## langasite-type SnGa₅La₃O₁₄, (0001) in-plane biaxial strain of -2%
r2SCAN meta-GGA results
mean electron effective mass: 0.42 electron masses

## Rb4In4As3P (P1), on the lattice of K4In4As3P
HSE06 hybrid DFT results
mean electron effective mass: 0.35 electron masses

## LuGa2Al4P7 (Imm2)
DFT (PBEsol) results
mean electron effective mass: 2.10 electron masses

## Ba₂SeH₂ (I4/mmm), under uniaxial strain of -1.6% in the [100] direction
HSE06 hybrid DFT results
mean electron effective mass: 0.47 electron masses